Calculated properties

HSE03 run on Pd2In3 (space group P-3m1), -2.4% biaxial strain in the (0001) plane (remark: doubtful: the k-mesh, or the interpolation on it, may be too coarse) finished: strain-induced change in total energy = 9.676 meV/atom, ⟨σ∥⟩ (tension positive) = -3.110 GPa
rigid-ion Morse (force field) run on MgZn3O4 (space group P-4m2), +1% biaxial strain in the (001) plane finished: strain-induced change in total energy = 0.512 meV/atom, ⟨σ∥⟩ (tension positive) = 0.677 GPa
r²SCAN+D3(BJ) run on ZrSHCl (space group R3m), +2.4% uniaxial strain along [1-100] finished: strain-induced change in total energy = 4.765 meV/atom, uniaxial stress (+ tensile, − compressive) = 3.684 GPa
MACE-MPA-0 (machine-learned potential) run on ZrNbSn (space group I4/mmm), +2% biaxial strain in the (110) plane finished: strain-induced change in total energy = 17.09 meV/atom, ⟨σ∥⟩ (tension positive) = 6.117 GPa
MACE-MPA-0 (machine-learned potential) run on CaZrIr2 (space group P4/mmm), -4.5% biaxial strain in the (001) plane finished: strain-induced change in total energy = 44.50 meV/atom, ⟨σ∥⟩ (tension positive) = -8.065 GPa
PET-OMat-S (machine-learned potential) run on MgIr2Sn2 (space group P-3m1), +1.5% biaxial strain in the (11-20) plane, other dimensions held finished: strain-induced change in total energy = 7.335 meV/atom, ⟨σ∥⟩ (tension positive) = 3.862 GPa
GGA-PBEsol run on GaAl2N3 (space group Imm2), +2% biaxial strain in the (001) plane finished: strain-induced change in total energy = 6.678 meV/atom, ⟨σ∥⟩ (tension positive) = 4.921 GPa
PET-MAD-S 1.6+D3(BJ) (machine-learned potential) run on ScBiSb2Se2Te4 (space group Pm), +1.5% biaxial strain in the (010) plane finished: strain-induced change in total energy = 2.178 meV/atom, ⟨σ∥⟩ (tension positive) = 0.711 GPa
r²SCAN run on YScGe2O7 (space group C2), -2.4% biaxial strain in the (001) plane finished: strain-induced change in total energy = 9.653 meV/atom, ⟨σ∥⟩ (tension positive) = -5.000 GPa
SevenNet-0 (machine-learned potential) run on BaScGeF (space group P4/nmm), -1% biaxial strain in the (110) plane finished: strain-induced change in total energy = 1.329 meV/atom, ⟨σ∥⟩ (tension positive) = -0.848 GPa
GGA-PBEsol run on Al3As2Sb (space group Imm2), +4.5% biaxial strain in the (010) plane, other dimensions held finished: strain-induced change in total energy = 44.33 meV/atom, ⟨σ∥⟩ (tension positive) = 5.801 GPa
r²SCAN+rVV10 run on MgCd4Te5 (space group R3m), +2.25% uniaxial strain along [1-100], other dimensions held finished: strain-induced change in total energy = 3.414 meV/atom, uniaxial stress (+ tensile, − compressive) = 1.398 GPa
r²SCAN run on rutile SnO2 (space group P42/mnm), +1.5% shear strain between [100] and [001] finished: strain-induced change in total energy = 0.843 meV/atom, shear stress σs = 1.499 GPa
GGA-PBEsol run on SnGeS4 (space group I-4), +1.5% biaxial strain in the (100) plane finished: strain-induced change in total energy = 1.532 meV/atom, ⟨σ∥⟩ (tension positive) = 0.624 GPa
PET-OMAD-S (machine-learned potential) run on BaSrMo2O8 (space group Pm), +1.6% biaxial strain in the (100) plane finished: strain-induced change in total energy = 1.132 meV/atom, ⟨σ∥⟩ (tension positive) = 0.694 GPa
GGA-PBEsol run on zinc-blende beryllium monosulfide (space group F-43m), -0.75% biaxial strain in the (110) plane finished: strain-induced change in total energy = 1.281 meV/atom, ⟨σ∥⟩ (tension positive) = -1.687 GPa